Task: estimate the r2SCAN, from the optical spectrum result for Mg3TiWN5 (Cm).
Answer: plasma energy of the free electrons 2.62 eV